triclinic MoNa₄O₅ [P-1, triclinic]; r²SCAN; D_calc 3.74 g cm⁻³; energy above the lowest-energy combination of other phases -88 meV/atom; cohesive energy 4.48 eV/atom
beta-Li3N [P63/mmc]; GGA-PBEsol; D_calc 1.72 g cm⁻³; vs observed: Li3N (phase not stated): density = 1.27 g/cm³ (hexagonal)
tetragonal ScTmBC₂ [I4mm, tetragonal]; r²SCAN; D_calc 6.44 g cm⁻³; energy above the lowest-energy combination of other phases 25 meV/atom; DOS at the Fermi level 0.37 per eV per atom
orthorhombic Ru₂BaB₂ [Fddd, orthorhombic]; r²SCAN; D_calc 7.51 g cm⁻³; energy above the lowest-energy combination of other phases 111 meV/atom; cohesive energy 5.65 eV/atom; DOS at the Fermi level 0.36 per eV per atom
CsLiWO4 [I-4]; r²SCAN; D_calc 4.45 g cm⁻³; energy above the lowest-energy combination of other phases -24 meV/atom; cohesive energy 5.49 eV/atom
CaTb2Mg2Ni3 [Cm]; r²SCAN; D_calc 5.58 g cm⁻³; energy above the lowest-energy combination of other phases 92 meV/atom; DOS at the Fermi level 0.73 per eV per atom
orthorhombic perovskite MgNaF₃; r²SCAN; D_calc 3.12 g cm⁻³; energy above the lowest-energy combination of other phases -24 meV/atom; cohesive energy 4.60 eV/atom; vs observed: density = 3.03 g/cm³ (neighborite)
BaNiSi3O9 [P-6c2]; r²SCAN; D_calc 3.98 g cm⁻³; energy above the lowest-energy combination of other phases 57 meV/atom; cohesive energy 5.90 eV/atom
orthorhombic GaAuBa₂ [Amm2, orthorhombic]; r²SCAN; D_calc 6.54 g cm⁻³; energy above the lowest-energy combination of other phases 52 meV/atom; cohesive energy 3.17 eV/atom; DOS at the Fermi level 0.64 per eV per atom
KNb2S4 [P-6m2]; r²SCAN; D_calc 3.69 g cm⁻³; energy above the lowest-energy combination of other phases 7 meV/atom; cohesive energy 5.09 eV/atom; DOS at the Fermi level 0.27 per eV per atom
tetragonal Cu₂LaP₂ [P4/nmm, tetragonal]; r²SCAN; D_calc 6.50 g cm⁻³; energy above the lowest-energy combination of other phases 24 meV/atom; cohesive energy 4.52 eV/atom; DOS at the Fermi level 0.18 per eV per atom
orthorhombic Bi₂CaKO₆ [Pmc2₁, orthorhombic]; r²SCAN; D_calc 6.79 g cm⁻³; cohesive energy 4.09 eV/atom; DOS at the Fermi level 0.112 per eV per atom
hexagonal AlYO₃; r²SCAN; D_calc 4.63 g cm⁻³; energy above the lowest-energy combination of other phases 113 meV/atom; cohesive energy 6.77 eV/atom; vs observed: AlYO3 (orthorhombic perovskite, Pnma): density = 5.35 g/cm³
Ce3In [Pm-3m]; GGA-PBE; D_calc 7.84 g cm⁻³; energy above the lowest-energy combination of other phases -31 meV/atom; cohesive energy 4.06 eV/atom; DOS at the Fermi level 2.93 per eV per atom
rhombohedral Sc₂SiI₂ [R-3m, rhombohedral]; r2SCAN+rVV10; D_calc 4.39 g cm⁻³; energy above the lowest-energy combination of other phases 15 meV/atom; cohesive energy 4.37 eV/atom
rhombohedral LiInC₂O₆ [R-3, rhombohedral]; r²SCAN; D_calc 4.04 g cm⁻³; energy above the lowest-energy combination of other phases -70 meV/atom; cohesive energy 5.36 eV/atom
hexagonal Sc₂CSe [P6₃/mmc, hexagonal]; r²SCAN; D_calc 4.59 g cm⁻³; energy above the lowest-energy combination of other phases -68 meV/atom; cohesive energy 5.94 eV/atom; DOS at the Fermi level 0.05 per eV per atom
cubic perovskite HgRbF₃; r²SCAN; D_calc 6.09 g cm⁻³; energy above the lowest-energy combination of other phases 11 meV/atom; cohesive energy 2.93 eV/atom
BaIrB2 [Amm2]; r²SCAN; D_calc 7.60 g cm⁻³; energy above the lowest-energy combination of other phases 285 meV/atom; cohesive energy 5.63 eV/atom; DOS at the Fermi level 0.35 per eV per atom
tetragonal BaNH [I4mm, tetragonal]; r2SCAN+rVV10; D_calc 4.92 g cm⁻³; energy above the lowest-energy combination of other phases -85 meV/atom; cohesive energy 3.91 eV/atom
tetragonal Ru₂TbP₂ [I4/mmm, tetragonal]; GGA-PBE; D_calc 8.89 g cm⁻³; energy above the lowest-energy combination of other phases -42 meV/atom; DOS at the Fermi level 0.40 per eV per atom
monoclinic Ag₈Pt₂₃Ge₅ [C2, monoclinic]; r2SCAN+rVV10; D_calc 17.01 g cm⁻³; energy above the lowest-energy combination of other phases 32 meV/atom; cohesive energy 5.36 eV/atom; DOS at the Fermi level 0.49 per eV per atom
K2NiF4-type ZnRb₂F₄; r²SCAN; D_calc 4.44 g cm⁻³; energy above the lowest-energy combination of other phases -12 meV/atom; cohesive energy 3.78 eV/atom
PbCuBS3 [P213]; r2SCAN+rVV10; D_calc 4.78 g cm⁻³; energy above the lowest-energy combination of other phases 128 meV/atom; cohesive energy 4.18 eV/atom